| formula | symmetry | case | theory | remark | result |
|---|---|---|---|---|---|
| Sc3Hf2ZrN6 | C2/m | neutral Sc-on-Hf antisite, 36-atom cell, from the pure elements | PET-OMat-S (machine-learned potential) | - | energy of formation -0.33 eV |
| Sc4Ni2GaGe4 | C2/m | - | HSE06 | doubtful: it includes the strain energy of another functional's geometry | ΔH_f -0.84 eV/atom |
| NiSnBi | - | (11-20) film, about 8 Å thick (on the ordered crystal's own axes), with Pb for the outermost Sn | PBEsol | - | WF 4.18 eV |
| PtAuCuIn | I-4m2 | (100) surface, 4.0 Å film | PET-OMat-S (machine-learned potential) | - | surface energy per unit area 0.92 J/m2 |
| Sr₄RhAg | - | thin film exposing the (010) face, film thickness ~14 Å, plane indexed on the ordered lattice, Ba replacing the outermost Sr atoms | HSE06 | - | density of states within about 0.2 eV of the Fermi energy 0.619 states/eV per atom |
| (010)-oriented Sr₂Cu surface | C2/m, No. 12 | d_slab = 8.6 Å | r²SCAN | - | average nearest-neighbor distance 2.869 Å; slab thickness between the outermost nuclei 6.496 Å; separation of the closest pair of atoms 2.388 Å |
| scheelite-type LaAsO₄ | - | tin-for-arsenic substitution (Sn(As)), substituted fraction x = 1/4 | optB88-vdW | - | M_tot per cell 1 Bohr magnetons; maximum local spin moment 0.111 Bohr magnetons |
| Cr3Si-type Nb₃Al | - | nickel-for-aluminum substitution (Ni(Al)), substituted fraction x = 1/8 | PBEsol | - | substitutional energy 0.46 eV |
| (100)-oriented InAlAsSb surface | Pmn2₁, No. 31 | d_slab = 15.1 Å | LDA | - | electron affinity 4.26 eV |
| Ba₂Pd₄ZnIn₃ | C222, No. 21 | neutral barium vacancy (V(Ba)), 30-atom host supercell | BEEF-vdW | - | density of states within about 0.4 eV of the Fermi energy 0.493 states/eV per atom |
| NbCo2 | P63/mmc | (10-10) surface, 12.2 Å film | HSE06 | - | net magnetization 1.36 μ_B/atom |
| BaAs2Te2Se6 | P-1 | (110) surface, 8.6 Å film | HSE06 | - | calculated band gap E_g 1.76 eV |
| Pm2O3 | P-3m1 | neutral Pm vacancy, 30-atom cell | PBEsol | 4f levels left out; 4f moments left out | M_tot per cell 2.997 Bohr magnetons; maximum local spin moment 0.251 Bohr magnetons |
| Sc3Ga | P63/mmc | (10-10) surface, 10.7 Å film | PET-OMat-S (machine-learned potential) | - | surface energy per unit area 1.22 J/m2 |
| V3Se4 | P63/m | (0001) surface, 8.3 Å film | r²SCAN | - | net magnetization 1.00 μ_B/atom |
| Cd4ZnSe2Te3 | Imm2 | (010) surface, 8.8 Å film | HSE06 | - | average nearest-neighbor distance 2.655 Å; slab thickness between the outermost nuclei 7.384 Å; separation of the closest pair of atoms 2.597 Å |